Formula; Symmetry; Method; Formation energy [eV/atom]
Na2MgPt3; R-3m; r²SCAN; -0.53
Ag2PdCl6; P-31m; r²SCAN; -0.61